Computed values

1. [Ir(OH)2(H2O)4]2+ cation in aqueous media, oct., spin mult. 2: B3LYP-D4/C-PCM with no outer waters largest harmonic wavenumber 3768 cm^-1
2. w-Al0.75Sc0.25N:Ga with Ga at 16.7% of cation sites, (0001) thin film under +2% biaxial strain, one quasirandom Al28Sc12Ga8N48 supercell: r²SCAN+rVV10 (remark: not checked against measurements) longitudinal wave velocity along the c axis at constant electric displacement 8.51 km s⁻¹